Simulation summary

Task: estimate the one-shot HSE06 on r2SCAN+rVV10 orbitals and geometries result for a free-standing (011) film of 8 cation layers cut from polar orthorhombic (Pca21) HfO2 (polar axis c, with 1 × (O replaced by 2 F) on each face per 37 Å² cell) (remark: not checked against measurements; it may have no barrier to the lower form; only metastable; the k-mesh can miss a band edge).
Answer: depth of the bulk conduction band minimum below the vacuum level of the positive polar face 2.02 eV and electron affinity E$_{vac}$ − E$_{C}$ (bulk E$_{C}$, surface with negative bound polarization charge) 3.34 eV